Simulation summary

Task: estimate the r2SCAN+SOC result for TiPtAu₇ (Imm2, no. 44).
Answer: density of states N(E) averaged over approximately EF ± 0.2 eV 0.630 states/eV per atom

Task: estimate the r2SCAN result for Cr3Sn (Pm-3n).
Answer: density of states N(E) averaged over approximately EF ± 0.2 eV 0.892 states/eV per atom, GH 99.89 GPa, polycrystalline Young's modulus (Hill) 259.5 GPa, C11 370.4 GPa, C12 137.2 GPa and C44 90.07 GPa

Q: What does rSCAN give for NiPtPdSi₃ (P4mm, no. 99) (under 20 GPa)?
A: The density of states N(E) averaged over approximately EF ± 0.2 eV is 0.236 states/eV per atom.

Task: estimate the HSE06 result for Pt₇Ag (Fm-3m, no. 225) (remark: doubtful).
Answer: density of states N(E) averaged over approximately EF ± 0.2 eV 0.836 states/eV per atom

Q: What does OFR2 give for Mn₂OsSi (F-43m, no. 216) (in the Mn₂FeSi lattice)?
A: The density of states N(E) averaged over approximately EF ± 0.2 eV is 0.253 states/eV per atom, the mean Fermi speed is 2.475 10⁵ m/s, the spin polarisation near the Fermi level is 49.81 % and the largest local magnetic moment (spin contribution) is 2.106 Bohr magnetons.

Q: What does LDA give for Zr₂IrNi (Amm2, no. 38)?
A: The density of states N(E) averaged over approximately EF ± 0.2 eV is 0.785 states/eV per atom and the mean Fermi speed is 3.349 10⁵ m/s.

Q: What does M06-SX give for AuPTe (Cm, no. 8)?
A: The density of states N(E) averaged over approximately EF ± 0.2 eV is 0.185 states/eV per atom and the mean Fermi speed is 8.213 10⁵ m/s.

Q: What does r2SCAN give for Ge (Im-3m)?
A: The density of states N(E) averaged over approximately EF ± 0.2 eV is 0.469 states/eV per atom and the mean Fermi speed is 16.52 10⁵ m/s.

Q: What does PBEsol give for U2AsN2 (P-3m1)?
A: The density of states N(E) averaged over approximately EF ± 0.2 eV is 1.696 states/eV per atom, the spin polarisation near the Fermi level is 62.34 %, the GH is 88.12 GPa, the polycrystalline Young's modulus (Hill) is 220.5 GPa, the C11 is 265.6 GPa and the C12 is 119.1 GPa.

Q: What does LDA give for In₇Te (Fm-3m, no. 225) (ε_[111] = +1.6%, uniaxial) (remark: doubtful: the k-mesh, or the interpolation on it, may be too coarse)?
A: The density of states N(E) averaged over approximately EF ± 0.2 eV is 0.384 states/eV per atom.

Task: estimate the LDA (VWN) result for Hf4BP3 (Pm-3m) (at 6 GPa).
Answer: density of states N(E) averaged over approximately EF ± 0.2 eV 0.356 states/eV per atom

Q: What does HSE06 give for NbPtS₂Se₂ (R3m, no. 160) (under 3 GPa)?
A: The density of states N(E) averaged over approximately EF ± 0.2 eV is 0.341 states/eV per atom.

Q: What does r2SCAN give for platinum monoboride (PtB) (Cmcm, no. 63)?
A: The density of states N(E) averaged over approximately EF ± 0.2 eV is 0.335 states/eV per atom and the mean Fermi speed is 5.911 10⁵ m/s.

Q: What does AM05 give for MoPd₃Si₅ (P3m1, no. 156)?
A: The density of states N(E) averaged over approximately EF ± 0.2 eV is 0.476 states/eV per atom.

Task: estimate the HSEsol result for MoMn2Al5 (I4/mmm) (-3% uniaxial strain along [100]).
Answer: density of states N(E) averaged over approximately EF ± 0.2 eV 0.312 states/eV per atom, spin polarisation near the Fermi level -7.82 % and largest local magnetic moment (spin contribution) 3.544 Bohr magnetons

Task: estimate the HSE06 result for MoCoSi (F-43m, no. 216).
Answer: density of states N(E) averaged over approximately EF ± 0.2 eV 0.567 states/eV per atom, spin polarisation near the Fermi level 93.01 %, GH 94.56 GPa, polycrystalline Young's modulus (Hill) 249.3 GPa, largest local magnetic moment (spin contribution) 0.764 Bohr magnetons and relative energy E_rel (reference: Pnma structure) 293.9 meV atom⁻¹